First-principles data

* m-HfO2, tin-oxygen pair (Sn_Hf–O_i), charge +1, spin 1/2, about C1 symmetry, nucleus: O with 1 O at 1.37 Å, 2 Hf at 2.16 to 2.26 Å and 1 Sn at 2.40 Å, 1.37 Å from the atom with the most spin: r2SCAN on HSE06 geometries (remark: in a test radical the isotropic part was over 25% off the all-electron value) Fermi contact hyperfine coupling a_iso of ¹⁷O -24.1 MHz, electron–nuclear dipolar coupling constant T for ¹⁷O (A∥ = A_iso + 2T) -29.8 MHz